Ca-doped polar orthorhombic HfO2 (Pca2₁) with Ca on 3.12% of cation sites and charge-compensating vacancies on 1.56% of O sites, film constrained in plane to the (111) net of the polar phase, biaxially strained by -2%, own lowest-energy orientation, alloy modeled by one Hf31CaO63 SQS
functional: DFT-r2SCAN
remark: not checked against measurements
shortest edge of the pseudocubic cell: 5.001 Å
middle edge of the pseudocubic cell: 5.048 Å
longest edge of the pseudocubic cell: 5.204 Å

antipolar Pbca-ZrO2 with 3.12% of the host cations replaced by cerium, relaxed lattice parameters and positions (zero stress), one Zr31CeO64 SQS, no configurational averaging
functional: r2SCAN+rVV10
shortest edge of the pseudocubic cell: 5.047 Å
middle edge of the pseudocubic cell: 5.096 Å
longest edge of the pseudocubic cell: 5.269 Å

monoclinic (P21/c) HfO2 with Gd on 12.5% of the cation sites and Nb on 12.5% of the cation sites, stress-free, one quasi-random Hf24Gd4Nb4O64 cell
functional: DFT-PBEsol
remark: not checked against measurements
shortest edge of the pseudocubic cell: 5.123 Å
middle edge of the pseudocubic cell: 5.213 Å
longest edge of the pseudocubic cell: 5.290 Å

tetragonal (P42/nmc) ZrO2 with Ca on 6.25% of the cation sites and compensating vacancies on 3.12% of the O sites, clamped to the polar phase's (111) plane at +2% biaxial strain, in its own lowest orientation, one quasi-random Zr30Ca2O62 cell
functional: DFT-r2SCAN
remark: not checked against measurements; the tetragonal cell is distorted, and is tetragonal only on average
shortest edge of the pseudocubic cell: 5.153 Å
middle edge of the pseudocubic cell: 5.173 Å
longest edge of the pseudocubic cell: 5.209 Å

Ce-substituted Hf0.5Zr0.5O2 (monoclinic, P21/c) with a Ce cation fraction of 12.5%, film constrained in plane to the (001) net of the polar phase, biaxially strained by -2%, own lowest-energy orientation, alloy modeled by one Hf14Zr14Ce4O64 SQS
functional: r2SCAN+rVV10
remark: not checked against measurements; the monoclinic phase is strongly distorted
shortest edge of the pseudocubic cell: 4.991 Å
middle edge of the pseudocubic cell: 5.183 Å
longest edge of the pseudocubic cell: 5.448 Å

Mg-doped monoclinic HfO2 (P21/c) with Mg on 3.12% of cation sites and charge-compensating vacancies on 1.56% of O sites, film constrained in plane to the (111) net of the polar phase, biaxially strained by +2%, own lowest-energy orientation, alloy modeled by one Hf31MgO63 SQS
functional: r2SCAN+rVV10
remark: not checked against measurements
shortest edge of the pseudocubic cell: 4.939 Å
middle edge of the pseudocubic cell: 5.093 Å
longest edge of the pseudocubic cell: 5.296 Å

Ti-substituted ZrO2 (monoclinic, P21/c) with a Ti cation fraction of 37.5%, relaxed lattice parameters and positions (zero stress), one Zr20Ti12O64 SQS, no configurational averaging
functional: DFT-r2SCAN
remark: not checked against measurements
shortest edge of the pseudocubic cell: 5.043 Å
middle edge of the pseudocubic cell: 5.073 Å
longest edge of the pseudocubic cell: 5.296 Å

m-phase HfO2 with P21/c symmetry, pinned to the (001) surface mesh of the polar phase at +1% biaxial strain, own lowest-energy film orientation
functional: DFT (LDA)
remark: not checked against measurements
shortest edge of the pseudocubic cell: 5.027 Å
middle edge of the pseudocubic cell: 5.165 Å
longest edge of the pseudocubic cell: 5.234 Å

monoclinic (P21/c) HfO2 with Y on 6.25% of the cation sites, compensating vacancies on 1.56% of the O sites and uncompensated vacancies on 1.56% of the O sites, stress-free, one quasi-random Hf30Y2O62 cell
functional: r2SCAN+rVV10
remark: not checked against measurements
shortest edge of the pseudocubic cell: 5.107 Å
middle edge of the pseudocubic cell: 5.196 Å
longest edge of the pseudocubic cell: 5.270 Å

Y/Ta co-doped tetragonal ZrO2 (P42/nmc) with 12.5% Y and 12.5% Ta on the cation sites, relaxed lattice parameters and positions (zero stress), one Zr24Y4Ta4O64 SQS, no configurational averaging
functional: DFT-r2SCAN
remark: not checked against measurements
shortest edge of the pseudocubic cell: 5.118 Å
middle edge of the pseudocubic cell: 5.132 Å
longest edge of the pseudocubic cell: 5.219 Å

antipolar orthorhombic Pbca Hf0.5Zr0.5O2 with an yttrium cation fraction of 6.25% and a compensating oxygen-vacancy concentration of 1.56% of O sites, film constrained in plane to the (001) net of the polar phase, biaxially strained by +1%, own lowest-energy orientation, alloy modeled by one Hf15Zr15Y2O63 SQS
functional: DFT (LDA)
remark: not checked against measurements
shortest edge of the pseudocubic cell: 4.951 Å
middle edge of the pseudocubic cell: 5.062 Å
longest edge of the pseudocubic cell: 5.259 Å

monoclinic (P21/c) HfO2 with Al on 6.25% of the cation sites and Ta on 6.25% of the cation sites, stress-free, one quasi-random Hf28Al2Ta2O64 cell
functional: DFT-HSE06
remark: not checked against measurements
shortest edge of the pseudocubic cell: 5.096 Å
middle edge of the pseudocubic cell: 5.121 Å
longest edge of the pseudocubic cell: 5.300 Å

t-ZrO2:Al (P42/nmc) with 6.25% Al on the cation sublattice and 1.56% charge-compensating V_O on the O sublattice, film constrained in plane to the (111) net of the polar phase, biaxially strained by +3%, own lowest-energy orientation, alloy modeled by one Zr30Al2O63 SQS
functional: r2SCAN+rVV10
remark: not checked against measurements; the tetragonal cell is distorted, and is tetragonal only on average
shortest edge of the pseudocubic cell: 5.111 Å
middle edge of the pseudocubic cell: 5.123 Å
longest edge of the pseudocubic cell: 5.253 Å

t-Hf0.5Zr0.5O2:Er (P42/nmc) with 18.8% Er on the cation sublattice and 4.69% charge-compensating V_O on the O sublattice, relaxed lattice parameters and positions (zero stress), one Hf13Zr13Er6O61 SQS, no configurational averaging
functional: DFT (LDA)
remark: not checked against measurements; the tetragonal cell is distorted, and is tetragonal only on average; nearer to cubic than to tetragonal
shortest edge of the pseudocubic cell: 5.067 Å
middle edge of the pseudocubic cell: 5.075 Å
longest edge of the pseudocubic cell: 5.075 Å

antipolar orthorhombic (Pbca) ZrO2 with Lu on 6.25% of the cation sites and Ta on 6.25% of the cation sites, stress-free, one quasi-random Zr28Lu2Ta2O64 cell
functional: DFT-PBEsol
remark: not checked against measurements
shortest edge of the pseudocubic cell: 5.022 Å
middle edge of the pseudocubic cell: 5.073 Å
longest edge of the pseudocubic cell: 5.246 Å

Sr-doped monoclinic HfO2 (P21/c) with Sr on 6.25% of cation sites and charge-compensating vacancies on 3.12% of O sites, film constrained in plane to the (001) net of the polar phase, biaxially strained by -2%, own lowest-energy orientation, alloy modeled by one Hf30Sr2O62 SQS
functional: DFT (LDA)
remark: not checked against measurements
shortest edge of the pseudocubic cell: 4.881 Å
middle edge of the pseudocubic cell: 5.102 Å
longest edge of the pseudocubic cell: 5.329 Å

La-doped polar orthorhombic Hf0.5Zr0.5O2 (Pca2₁) with La on 6.25% of cation sites and charge-compensating vacancies on 1.56% of O sites, film constrained in plane to the (001) net of the polar phase, biaxially strained by +3%, own lowest-energy orientation, alloy modeled by one Hf15Zr15La2O63 SQS
functional: r2SCAN+rVV10
remark: not checked against measurements
shortest edge of the pseudocubic cell: 4.982 Å
middle edge of the pseudocubic cell: 5.218 Å
longest edge of the pseudocubic cell: 5.440 Å

monoclinic (P21/c) HfO2 with La on 12.5% of the cation sites and compensating vacancies on 3.12% of the O sites, stress-free, one quasi-random Hf28La4O62 cell
functional: DFT-HSE06
remark: not checked against measurements
shortest edge of the pseudocubic cell: 5.207 Å
middle edge of the pseudocubic cell: 5.232 Å
longest edge of the pseudocubic cell: 5.361 Å

tetragonal (P42/nmc) HfO2 with Gd on 6.25% of the cation sites and compensating vacancies on 1.56% of the O sites, clamped to the polar phase's (001) plane at -1% biaxial strain, in its own lowest orientation, one quasi-random Hf30Gd2O63 cell
functional: DFT (LDA)
remark: not checked against measurements
shortest edge of the pseudocubic cell: 4.946 Å
middle edge of the pseudocubic cell: 5.047 Å
longest edge of the pseudocubic cell: 5.147 Å

monoclinic (P21/c) Hf0.5Zr0.5O2 with Al on 6.25% of the cation sites and compensating vacancies on 1.56% of the O sites, clamped to the polar phase's (111) plane at +3% biaxial strain, in its own lowest orientation, one quasi-random Hf15Zr15Al2O63 cell
functional: DFT (LDA)
remark: not checked against measurements
shortest edge of the pseudocubic cell: 4.924 Å
middle edge of the pseudocubic cell: 5.077 Å
longest edge of the pseudocubic cell: 5.262 Å

monoclinic (P21/c) HfO2 with Ti on 12.5% of the cation sites, clamped to the polar phase's (001) plane at 0% biaxial strain, in its own lowest orientation, one quasi-random Hf28Ti4O64 cell
functional: r2SCAN+rVV10
remark: not checked against measurements
shortest edge of the pseudocubic cell: 4.978 Å
middle edge of the pseudocubic cell: 5.212 Å
longest edge of the pseudocubic cell: 5.212 Å

La/Nb co-doped tetragonal ZrO2 (P42/nmc) with 6.25% La and 6.25% Nb on the cation sites, film constrained in plane to the (001) net of the polar phase, biaxially strained by 0%, own lowest-energy orientation, alloy modeled by one Zr28La2Nb2O64 SQS
functional: r2SCAN+rVV10
remark: not checked against measurements
shortest edge of the pseudocubic cell: 5.097 Å
middle edge of the pseudocubic cell: 5.119 Å
longest edge of the pseudocubic cell: 5.293 Å

tetragonal (P42/nmc) ZrO2 with Si on 6.25% of the cation sites and uncompensated vacancies on 3.12% of the O sites, stress-free, one quasi-random Zr30Si2O62 cell
functional: DFT-HSE06
remark: not checked against measurements
shortest edge of the pseudocubic cell: 5.055 Å
middle edge of the pseudocubic cell: 5.062 Å
longest edge of the pseudocubic cell: 5.171 Å

monoclinic (P21/c) Hf0.5Zr0.5O2 with Y on 12.5% of the cation sites and W on 6.25% of the cation sites, stress-free, one quasi-random Hf13Zr13Y4W2O64 cell
functional: DFT-HSE06
remark: not checked against measurements
shortest edge of the pseudocubic cell: 5.168 Å
middle edge of the pseudocubic cell: 5.200 Å
longest edge of the pseudocubic cell: 5.344 Å

tetragonal (P42/nmc) HfO2 with Y on 6.25% of the cation sites, compensating vacancies on 1.56% of the O sites and uncompensated vacancies on 3.12% of the O sites, stress-free, one quasi-random Hf30Y2O61 cell
functional: r2SCAN+rVV10
remark: not checked against measurements
shortest edge of the pseudocubic cell: 5.062 Å
middle edge of the pseudocubic cell: 5.065 Å
longest edge of the pseudocubic cell: 5.149 Å

Ge-doped polar orthorhombic ZrO2 (Pca2₁) with Ge on 6.25% of cation sites, film constrained in plane to the (111) net of the polar phase, biaxially strained by 0%, own lowest-energy orientation, alloy modeled by one Zr30Ge2O64 SQS
functional: DFT (LDA)
remark: not checked against measurements
shortest edge of the pseudocubic cell: 4.988 Å
middle edge of the pseudocubic cell: 5.010 Å
longest edge of the pseudocubic cell: 5.237 Å

Sc-Ta co-doped m-HfO2 (P21/c), 3.12 cat% Sc and 3.12 cat% Ta, relaxed lattice parameters and positions (zero stress), one Hf30ScTaO64 SQS, no configurational averaging
functional: DFT-r2SCAN
remark: not checked against measurements
shortest edge of the pseudocubic cell: 5.108 Å
middle edge of the pseudocubic cell: 5.176 Å
longest edge of the pseudocubic cell: 5.290 Å

Al-doped polar orthorhombic HfO2 (Pca2₁) with Al on 6.25% of cation sites and charge-compensating vacancies on 1.56% of O sites, film constrained in plane to the (111) net of the polar phase, biaxially strained by -2%, own lowest-energy orientation, alloy modeled by one Hf30Al2O63 SQS
functional: r2SCAN+rVV10
remark: not checked against measurements; the best-oriented polar phase is strongly distorted
shortest edge of the pseudocubic cell: 4.999 Å
middle edge of the pseudocubic cell: 5.020 Å
longest edge of the pseudocubic cell: 5.202 Å

ZrO2, tetragonal, S.G. P42/nmc, 3.12% of cation sites occupied by Ge, relaxed lattice parameters and positions (zero stress), one Zr31GeO64 SQS, no configurational averaging
functional: DFT-PBEsol
remark: not checked against measurements
shortest edge of the pseudocubic cell: 5.066 Å
middle edge of the pseudocubic cell: 5.066 Å
longest edge of the pseudocubic cell: 5.171 Å

tetragonal (P42/nmc) ZrO2 with La on 12.5% of the cation sites and compensating vacancies on 3.12% of the O sites, with the dopants filling adjacent cation planes in turn, normal to the polar phase's a axis, Zr28La4O62 periodic cell, no epitaxial constraint, relaxed lattice
functional: DFT-PBEsol
remark: not checked against measurements; the tetragonal cell is distorted, and is tetragonal only on average
shortest edge of the pseudocubic cell: 5.143 Å
middle edge of the pseudocubic cell: 5.186 Å
longest edge of the pseudocubic cell: 5.190 Å

antipolar orthorhombic Pbca Hf0.5Zr0.5O2 with a manganese cation fraction of 6.25% and a compensating oxygen-vacancy concentration of 3.12% of O sites, relaxed lattice parameters and positions (zero stress), one Hf15Zr15Mn2O62 SQS, no configurational averaging
functional: DFT-r2SCAN
remark: not checked against measurements
shortest edge of the pseudocubic cell: 5.019 Å
middle edge of the pseudocubic cell: 5.104 Å
longest edge of the pseudocubic cell: 5.246 Å

ZrO2, tetragonal, S.G. P42/nmc, 3.12% of cation sites occupied by Si, relaxed lattice parameters and positions (zero stress), one Zr31SiO64 SQS, no configurational averaging
functional: DFT-r2SCAN
remark: not checked against measurements
shortest edge of the pseudocubic cell: 5.084 Å
middle edge of the pseudocubic cell: 5.084 Å
longest edge of the pseudocubic cell: 5.219 Å